Simulation summary

According to r²SCAN, the (Zr_Hf + H_i) complex in monoclinic hafnium oxide in P2_1/c, #14 (total spin moment of 1 μB in the 0 charge state and 0 μB in the -1 charge state, with a metastable structure in the 0 charge state) (remark: one charge is never the lowest (negative U); such energies were too low in their lab check) has a classical (Franck-Condon) emission energy for radiative electron capture at charge 0 of 0.74 eV and an optical ionization energy (vertical) for electron detrapping from charge -1 of 4.14 eV.